Simulation summary

[GGA-PBE] scandium vanadium silicide Sc2VSi2 (#12): net magnetic moment μ = 0.00 μB per atom
[r²SCAN] intermetallic MnIr2Al3 (#123), -3.6% biaxial strain in the (110) plane, other dimensions held: net magnetic moment μ = 0.38 μB per atom